* formation of HCO* and OH* from HCOOH* on ruthenium (10-15) precovered with C2H5 at an areal density of 5.9 × 10¹⁴ cm⁻², lateral cell area: 1.35 nm²: rev-vdW-DF2 (remark: not checked against measurements; the layer rearranges into a higher form than its reference, and a lower one may exist; the layer rearranges into a lower form than its reference; the layer has a lower arrangement that the search missed; the search may have missed a lower arrangement of the layer) ΔEr (each adsorbed species calculated separately) -0.69 eV
* (101) face of alpha-cristobalite SiO2 with 2.4 O-bound trimethylsilyl groups and 2.4 OH groups per square nanometre, surface Si atom (bonded to O and 2 C, and to Si of the adsorbate; 1.4 Å below the adsorbate-free surface's top heavy atom) beside reacted SiCl2 (turned into CH3Cl2Si (with CH3 from the slab, on Si)), areal coverage of 0.61 per square nanometer: r2SCAN ΔSCF on r2SCAN+rVV10 geometries (remark: its lab check passed, but had no case like this; one of several forms of this termination; other products may be lower) Si 2p3/2 core-level binding energy (CLBE, from the surface's pre-adsorption vacuum level, aligned to one measured peak) 105.69 eV, Si 2p3/2 binding energy shift relative to the substrate peak -2.15 eV, ΔBE_initial(Si 2p3/2) vs. substrate peak -1.46 eV, final-state contribution to the Si 2p3/2 core-level shift relative to the substrate peak -0.69 eV
* fluorinated β-Ga2O3(010), with 11.6 F per nm², reaction Ga(NH2)* + F* + NH3(g) → Ga(NH2)2* + HF(g) at a top Ga atom (originally bonded to 3 F and 2 O), 1.37 nm² cell: RPBE//r2SCAN+rVV10 (remark: not checked against measurements; the surface is metastable, as it has a lower form) reaction energy of the ligand's uptake 0.02 eV
* aqueous ligand substitution [NbO(O2)2(H2O)2]⁻ + H2O2 → [Nb(O2)3(H2O)2]⁻ + H2O, ligand, in any protonation state: peroxide: PBE0-D3(BJ)/SMD//B3LYP-D4 with no outer waters (remark: not checked against measurements, and ωB97M-V/SMD's mean absolute error on binding constants is 9.3 log units) common logarithm of the reaction equilibrium constant at 25 °C 2.7
* Si dangling bond with two Si and one O back bonds near the Si(001)/HfSiO4 interface, 0.7 Å into the Si from interface 1, the upper (001) face of Si against HfSiO4, total charge 0, reaction: Si• + HF → Si-F + H: HISS (remark: one path at one site in one model; the released atom ends up bonded, not free; not checked against measurements) forward activation energy 1.18 eV, reverse activation energy 2.06 eV, reaction energy ΔEr (EFS − EIS) -0.89 eV
* amorphous phase of In-Ga-Zn-O with 3:1:1 cation stoichiometry, In atom (bonded to 5 O; 3.43 Å from the defect) at an O vacancy holding one H (charge -1; as H on metal; the missing O was bonded to 2 In and 1 Ga; nearest metals In at 2.0 Å, Ga at 2.2 Å, In at 2.3 Å, In at 3.4 Å and Ga at 3.6 Å): r²SCAN (remark: not checked against measurements; a learned potential made the glass; metals trap two of the electrons, and in HSE06 such forms are almost never as stable as charge +1; without the cell's charged background, about 0.2 eV higher per unit of positive charge; with the core hole its sign may differ) initial-state In 1s core-level binding energy shift relative to the In average in the defect-free film 0.63 eV, initial-state In 1s core-level binding energy shift relative to the same atom in the defect-free structure 0.32 eV
* wurtzite gallium nitride, nearest-neighbor H_i–Sn_Ga pair, spin magnetic moments of 0 and 1 μB in charge states +2 and +1, respectively, metastable in charge state +2: HISS (remark: one charge is never the lowest (negative U); the pair isn't bound at some charges; from an extrapolated curve; such values missed their lab check) energy released on relaxing charge state +1 from the equilibrium geometry of charge state +2 to its own 1.81 eV
* clean bixbyite Y2O3(111), reaction Y(dmae)2* + Hdmae(g) → Y(dmae)3* + H* (on O) (dmae = 2-dimethylaminoethoxide) at a top Y atom (originally bonded to 5 O), A = 1.94 nm² per surface cell: ωB97M-V//r2SCAN+rVV10 (remark: not checked against measurements; a state may be metastable) reaction energy of the ligand's uptake -2.14 eV
* amorphous Al2O3 with one added Fe atom, q = +2, EF = Eg/2 above the VBM, average of the lowest-energy sites of all cells: r2SCAN+rVV10 on r2SCAN geometries (remark: not checked against measurements; a learned potential made the glass; the glass settled further in some cells) dissolution energy relative to bulk Fe 0.98 eV, insertion energy relative to an isolated Fe atom -3.90 eV
* HfSi2 (hafnium disilicide) (Cmcm, orthorhombic), C49 phase (c < a < b setting), uniaxial tension along [010], lateral stresses relaxed: r²SCAN length of the most stretched Hf–Si bond at 12.5% tensile strain 3.191 Å, length of the most stretched Hf–Si bond at 15% tensile strain 3.253 Å, length of the most stretched Hf–Si bond at 17.5% tensile strain 3.324 Å, length of the most stretched Hf–Si bond at 20% tensile strain 3.409 Å, length of the most stretched Hf–Si bond at 22.5% tensile strain 3.494 Å, length of the most stretched Hf–Si bond at 25% tensile strain 3.575 Å
* Hf(CH3O)(MeCp)2 adsorbed on Hf/N-terminated HfN(100): rev-vdW-DF2 Bader net charge Q_ads -0.48 e, adsorbate-induced work function change, one adsorbate per 1.54 nm² -0.42 eV, largest harmonic frequency of the adsorbed species 3172 1/cm
* AlH(CH3)2Cl* + NiCl* -> Al(CH3)2Cl* + NiHCl* on Al-terminated NiAl (100): harmonic transition-state theory on r2SCAN+rVV10//rev-vdW-DF2 (remark: the same calculation in rev-vdW-DF2 missed its lab check on barriers; further bonds break past the saddle) log10 kb (s⁻¹ per site, unit coverages) at 300 °C 3.2
* Al(CH3CH(CH2)CH3)3 adsorbed on Al-terminated RuAl(100) precovered with 1.9 (EtCp) per nm², lateral cell area: 1.61 nm²: rev-vdW-DF2 (remark: this method missed its lab check on clean surfaces; the layer rearranges into a lower form than its reference; it binds differently on the clean surface) shift in adsorption energy vs. the clean surface (positive if weaker) 0.75 eV
* amorphous phase of In-Ga-Zn-O with 10:1:1 cation stoichiometry, In atom (neighbours O at 2.10, 2.18, 2.21, 2.25 and 2.43 Å; H at 1.83 Å; nearest metal Zn at 3.14 Å; 1.83 Å from the defect) at an O vacancy holding two H (charge 0; as two H on metals; the missing O was bonded to 2 Ga and 1 Zn; nearest metals Ga at 1.6 Å, Ga at 2.1 Å, Zn at 2.1 Å, Ga at 3.2 Å and In at 3.5 Å): HSE06 ΔSCF on r2SCAN geometries (remark: not checked against measurements; a learned potential made the glass; includes a lasting rearrangement of the glass) EB(In 3d) − ⟨EB(In 3d, defect-free film)⟩ -0.28 eV
* Al1 Sc1 (Pm-3m, cubic), free-standing 0.76 nm diameter [100] nanowire, 8-atom Al4Sc4 repeat unit, axial transport at 300 K: r²SCAN (remark: not checked against measurements; magnetic here, unlike the bulk, perhaps spuriously; a lower magnetic state may have been missed) conductance in the ballistic limit 2.36 G₀, ballistic electrical conductance divided by cross-section area 0.403 ×10¹⁵ S/m², conductance per unit cross section relative to bulk in the ballistic limit 1.06, electrical conductivity normalized to the bulk value for the same constant relaxation time 0.743, ratio of majority-spin to total ballistic conductance 58 %
* AlN (wurtzite), Ga content 4.17% and Gd content 4.17% of cation sites, fully relaxed, single Al44Ga2Gd2N48 SQS, single domain: r2SCAN+rVV10 (remark: not checked against measurements) piezoelectric coefficient e33 1.50 C/m2, piezoelectric coefficient e31 -0.59 C/m2, piezoelectric coefficient e15 -0.35 C/m2, e31,f -1.06 C/m2